First-principles data

The reaction PH3(g) → PH2* + H* (dissociative adsorption) at the two atoms of one dimer (bare Ge and bare Ge) on clean Si(001)-(2×1) whose top two atomic layers are Ge (in-plane supercell area 2.36 nm²) was studied in transition-state theory on r²SCAN+rVV10 (remark: this method missed its lab check on barriers), where its log10 of the rate constant of crossing the barrier in s⁻¹ (from the adsorbed state, 800 °C) equals 8.2 and its log10 of the rate constant of crossing the barrier in s⁻¹ (from the adsorbed state, 1000 °C) equals 8.9. Titanium in an interstitial position in gallium mononitride (total spin moment of 1 μB in the +3 charge state and 2 μB in the +2 charge state) was studied in hybrid DFT (HSE06) (remark: one vibration describes it poorly; from an extrapolated curve; such barriers missed their lab check, and real ones can be far lower), where its classical capture barrier from the configuration-coordinate curves (electron capture at charge +3) equals 0.04 eV and its classical capture barrier from the configuration-coordinate curves (hole capture at charge +2) equals 1.49 eV. Within scalar-relativistic r²SCAN, the I–Xe pair (neutral atoms, isolated) (lowest-energy electronic state found) is found to have a highest occupied orbital energy (2.4 Å apart) of -4.37 eV, a highest occupied orbital energy (2.6 Å apart) of -5.29 eV, a highest occupied orbital energy (2.8 Å apart) of -6.05 eV, a highest occupied orbital energy (3 Å apart) of -6.53 eV, a highest occupied orbital energy (3.25 Å apart) of -6.63 eV and a highest occupied orbital energy (3.5 Å apart) of -6.74 eV. Within DFT (r2SCAN), an O atom (bonded to 2 In and 1 Ga; 2.86 Å from the defect) at interstitial H (charge -1; as H on metal; nearest metals In at 1.8 Å, Ga at 2.7 Å, Zn at 2.9 Å, Ga at 2.9 Å and In at 2.9 Å) in amorphous InGaZnO4 quenched at 3 K/ps (remark: not checked against measurements; a learned potential made the glass; usually not the lowest form at this charge; includes a lasting rearrangement of the glass; without the cell's charged background, about 0.2 eV higher per unit of positive charge; with the core hole its sign may differ) is found to have an initial-state O 1s binding-energy shift (relative to its element's mean in the defect-free film) of -0.27 eV and an initial-state O 1s binding-energy shift (relative to the same atom without the defect) of -0.13 eV. Within DFT (r2SCAN), P substituting for Al at the coincidence interface of Al3Sc(111) with Ru(0001) (one solute atom per 0.87 nm², matched at 3:13 surface cells, rotated by 16.1°, Ru strained by 2.7% and 2.7%) (remark: not checked against measurements; an idealized interface, with no sites tried inside the Ru; the conductor would break within itself first) is found to have a free-surface segregation energy from a substitutional site in bulk Al3Sc (negative if bound) (solute on the Al3Sc fracture surface) of -1.25 eV. planar-constrained hexagonal h-AlN with 16.7% of the cations replaced by Zn and 16.7% by Ti (fully relaxed, single Al32Zn8Ti8N48 SQS) was studied in r²SCAN+rVV10 (remark: not checked against measurements), where its lattice constant a equals 3.342 Å and its lattice constant c equals 4.239 Å. Within PBEsol ΔSCF on r²SCAN+rVV10 geometries, a surface Co atom (bonded to 9 Co, and to O of the adsorbate; 0.1 Å above the adsorbate-free surface's top heavy atom; one of 3 alike) beside intact adsorbed O2 on bare Co(0001) (coverage 1.19 per nm²) (remark: at best metastable, as a reacted form is lower; about the mean of a spin-split line) is found to have a core-level Co 2p3/2 binding-energy shift (relative to the substrate's own line) of -0.07 eV. Within r²SCAN+rVV10, one Fe atom on a free-standing pristine HfS2 monolayer with the octahedral 1T structure (remark: not checked against measurements; may not be converged) is found to have a barrier to pass through the sheet from where it lands of 3.21 eV. Within DFT (r2SCAN), slip by 1/3[-12-10] on (10-10) in InN (P63mc) (between atomic planes 1.02 Å apart, between its closer planes) is found to have a slip vector length of 3.548 Å. the (101) surface of α-cristobalite SiO2 with 4.9 single silanols per nm², after replacing 3.7 OH per nm² with F (1.63 nm² slab cell) was studied in r²SCAN+rVV10, where its number of broken back bonds in the cell equals 0.0. the short-circuited Pt/PbTiO3/Pt heterostructure (tetragonal P4mm film, all layers (001)-oriented) (abrupt interfaces, fcc Pt metal strained to match a single-domain, TiO2-terminated film of 17 cation planes, biaxial film strain -1%) was studied in RPBE on r²SCAN+rVV10 geometries (remark: not checked against measurements), where its out-of-plane electric field in the film (negative if it opposes the polarization) equals -0.2 MV/cm. the reaction CH3N(CH)CH2CN(CH)CH3* → CH3N(CH)CCH2* + CH3NCH* on Al/Co-terminated CoAl(110) was studied in RPBE//rev-vdW-DF2 (remark: not checked against measurements), where its reaction energy (each species adsorbed separately) equals -1.07 eV. The reaction AsH3(g) → AsH2* + H* (dissociative adsorption) at the two atoms of one dimer (bare Si and bare Si) on clean Si(001)-(2×1) surface with one Ga substituted just below the reaction site (in-plane supercell area 2.36 nm²) was studied in transition-state theory on rev-vdW-DF2//r²SCAN+rVV10 (remark: r2SCAN+rVV10 missed its lab check on barriers; the adsorbed state is at another site), where its log10 of the rate constant of crossing the barrier in s⁻¹ (from the adsorbed state, 400 °C) equals 8.6, its log10 of the rate constant of crossing the barrier in s⁻¹ (from the adsorbed state, 600 °C) equals 9.5, its log10 of the rate constant of crossing the barrier in s⁻¹ (from the adsorbed state, 800 °C) equals 10.1 and its log10 of the rate constant of crossing the barrier in s⁻¹ (from the adsorbed state, 1000 °C) equals 10.5. Si impurity at the Σ9 (221)[1-10] symmetric tilt grain boundary in body-centered cubic Mo (replacing Mo at the most compressed boundary site, coverage of one solute atom per 0.89 nm²) was studied in DFT (r2SCAN) (remark: this method missed its lab check), where its segregation energy from a substitutional site in bulk Mo (negative if bound) equals -1.44 eV. The reaction [C2H3O2]* + WCl5 → Cl* + [C2H3O2]WCl4 at a full inhibitor layer of acetic acid (bound by AcOH + NH2* → C2H3O2* + NH3; 4.3 per nm²), less one molecule per cell, on NH2/NH-terminated amorphous Si3N4 (4.3 NH2/nm², 4.3 NH/nm²) (1.16 nm² slab cell, gas phase at 10 Pa) was studied in transition-state theory on rev-vdW-DF2//r²SCAN+rVV10 (remark: not checked against measurements; its edge-sharing tetrahedra may be unusually reactive; one patch of a glass that a learned potential made; the slab has a lower form; with estimated vibrations), where its log10 of the net rate per site in s⁻¹, ignoring competing reactions (250 °C) equals -8.9, its log10 of the net rate per site in s⁻¹, ignoring competing reactions (400 °C) equals -7.2 and its log10 of the net rate per site in s⁻¹, ignoring competing reactions (550 °C) equals -6.1. rutile TiO2 with 2 Al_Ti and 1 V_O per 16-f.u. cell (lowest-energy config. found, fully strained (100) epi film on RuO2, SG P1) was studied in r²SCAN+rVV10 (remark: not checked against measurements; the rutile cell can't hold a distortion that may lower it), where its share of O in the valence band edge equals 0.99, its share of Ti in the conduction band edge equals 0.93 and its share of O in the conduction band edge equals 0.06. Within r²SCAN on r²SCAN+rVV10 geometries, one H2 molecule in organosilicate glass (SiCOH) with CH3/Si = 1 (Si22C22O33H66 model) (energetically preferred site in one glass model, centered 2.37 Å from the nearest atom of the unperturbed network, closest approach H–H at 2.50 Å) (remark: not checked against measurements; the glass is a bond-switching model) is found to have a solution energy (from the free gas, negative if bound) of 0.00 eV. the gas-phase ligand exchange CuI + Al(CH3)3 → Cu(CH3) + Al(CH3)2I was studied in collision-limit rate theory on ωB97M-V//ωB97X-D3(BJ) (remark: not checked against measurements; no saddle was found, and the real rate may be far lower; the pair may be trapped as a complex), where its log10 of an upper bound on the rate constant in cm³ molecule⁻¹ s⁻¹ (100 °C, high-pressure limit) equals -13.4, its log10 of an upper bound on the rate constant in cm³ molecule⁻¹ s⁻¹ (200 °C, high-pressure limit) equals -12.4, its log10 of an upper bound on the rate constant in cm³ molecule⁻¹ s⁻¹ (300 °C, high-pressure limit) equals -11.8 and its log10 of an upper bound on the rate constant in cm³ molecule⁻¹ s⁻¹ (400 °C, high-pressure limit) equals -11.4. Within DFT (r2SCAN), the pure-edge Lomer dislocation with b = a/2⟨110⟩ in indium monophosphide (F-43m) (Burgers vector 1/2⟨110⟩, line along ⟨110⟩, glide plane (001), core structure: 5/7 ring, dipole array with cores 21 Å apart) (remark: not checked against measurements; the crystal between the cell's cores is strongly sheared) is found to have a smallest bond angle (at the P core) of 92 degrees, a largest bond angle (at the P core) of 129 degrees, a lowest change in an atom's Voronoi volume from the bulk (at the P core) of -10.0 % and a highest change in an atom's Voronoi volume from the bulk (at the P core) of 14.6 %. the gas-phase dissociation AgCl(C2H4)⁺ → Ag(C2H4)⁺ + Cl was studied in ωB97M-V//ωB97X-D3(BJ) (remark: not checked against measurements), where its dissociation energy at 0 K equals 0.75 eV. Within harmonic transition-state theory on optB88-vdW//rev-vdW-DF2, surface decomposition of SiBrI2* to SiI2* + Br* on the Si termination of TiSi2(111) in the C54 phase (remark: the same calculation in rev-vdW-DF2 missed its lab check on barriers) is found to have a log10 of the forward rate constant in s⁻¹ (200 °C) of 10.9, a log10 of the forward rate constant in s⁻¹ (300 °C) of 11.2, a log10 of the forward rate constant in s⁻¹ (400 °C) of 11.4 and a log10 of the backward rate constant in s⁻¹ (300 °C, per site at unit coverages) of 10.8. a single pseudomorphic atomic layer of Pd on Cu(111) was studied in r²SCAN+rVV10 (remark: the added element's arrangement is assumed), where its work function equals 5.15 eV. Within ωB97M-V/SMD//B3LYP-D4, the process CH3C(O)OOH + Si(OH)(SiH3)2(SnH3) → CH3COOH + Si(OH)(SiH3)(SnH3)(OSiH3) in the aqueous phase (undissociated species, c = 1 mol/L, pure H2O as implicit solvent only) (remark: checked against only a few measurements) is found to have a Gibbs energy of reaction at 25 °C of -518.4 kJ/mol and an electronic energy of reaction of -526.4 kJ/mol. Within r²SCAN+rVV10, the reaction Si-O + H2O → Si-OH + H-O of one molecule with one Si-O bond in Si30C10O55H30 model of organosilicate glass (SiCOH) with a methyl-to-silicon ratio of 1:3 (saddle-point geometry for one typical bond, originally r(Si–O) = 1.62 Å, θ(Si–O–Si) = 132°, CN(attacked Si) = 4 O, CN(leaving O) = 2 Si) (remark: the glass is a bond-switching model) is found to have a Bader charge of the attacked Si of 3.27 e, a Bader charge of the leaving O of -1.53 e, a Bader charge of the molecule's O of -1.37 e and a Bader charge of the transferred H of 0.67 e. Al(N(CH3)2)Cp adsorbed on Al/Ir-terminated IrAl(110) was studied in rev-vdW-DF2, where its net Bader charge on the adsorbate equals 0.34 e, its work function change on adsorption (one adsorbate per 1.02 nm²) equals -1.01 eV and its highest harmonic wavenumber of the adsorbate equals 3069 cm-1. Sn(NMe2)4 adsorbed on hydroxylated monoclinic HfO2(-111), with 2.3 terminal OH and 2.3 bridging OH per nm² (coverage 0.76 per nm², intact) was studied in r²SCAN+rVV10 (remark: not checked against measurements; at best metastable, as a reacted form is lower in r2SCAN+rVV10), where its adsorption energy (negative if bound) equals -2.40 eV. Within r²SCAN+rVV10, the reaction Si-N + HF → Si-F + H-N of one molecule with one Si-N bond in amorphous SiOCN with 11% H (modelled as Si40O40N18C10H14) (at one 1.73 Å bond picked for a low transition state, with the attacked Si bonded to 2 O, 1 N and 1 C, and the leaving N to 3 Si at angles of 107° and 135° to the bond) (remark: not checked against measurements; the glass is a bond-switching model) is found to have an energy of the molecule beside the bond before it reacts (relative to the free gas and the empty glass) of -0.64 eV. I(ads) on NiAl(110), Al/Ni-terminated was studied in detailed balance with unit sticking on rev-vdW-DF2 (remark: this method missed its lab check on binding energies), where its log10 of the desorption rate constant in s⁻¹ (200 °C) equals -14.8, its log10 of the desorption rate constant in s⁻¹ (300 °C) equals -9.8 and its log10 of the desorption rate constant in s⁻¹ (400 °C) equals -6.3. Within r²SCAN with HSE06 band edges, Sc on In's site in bixbyite In2O3 (Ia-3) (on the 24d site with 6 O neighbours at a mean 2.19 Å, with the pure elements as reservoirs) (remark: not checked against measurements) is found to have a formation energy with Fermi level in mid gap of -4.79 eV and a most stable charge with Fermi level in mid gap of 0.00 e. Random vacancies on the Ti sublattice of trititanium aluminide (P63/mmc) (6.2 defects per 100 lattice sites, i.e. 8% of the Ti sublattice) was studied in LDA on PBEsol geometries, where its density of states at the Fermi level equals 1.0 states/(eV atom). Within B2GP-PLYP-D3(BJ)//ωB97X-D3(BJ), gaseous ReCl (name: rhenium monochloride) (remark: not checked against measurements) is found to have an anion vertical detachment energy of 1.93 eV. Within ωB97M-V//PBE0-D3(BJ), the gas-phase reaction Ti(NMe2)(OMe)3 → TiH(OMe)3 + MeN=CH2 (remark: not checked against measurements) is found to have an activation enthalpy at 298 K (one step) of 184.6 kJ/mol, a Gibbs energy of activation at 298 K and 1 bar (one step) of 190 kJ/mol, a Gibbs energy of activation at 500 K and 1 bar (one step) of 192 kJ/mol and a Gibbs energy of activation at 700 K and 1 bar (one step) of 193 kJ/mol.